Within r2SCAN+U, Tl2FeSbO6 (space group P1) is found to have a formation energy of -1.21 eV atom⁻¹. GeN2H4F2 (space group C2/m) was studied in r2SCAN+rVV10, where its formation energy equals -1.12 eV atom⁻¹. Within r²SCAN, GaFe4Zr (space group F-43m) is found to have a formation energy of -0.13 eV atom⁻¹. Within r2SCAN+rVV10, MnYKS3 (space group Cmcm) is found to have a formation energy of -1.80 eV atom⁻¹.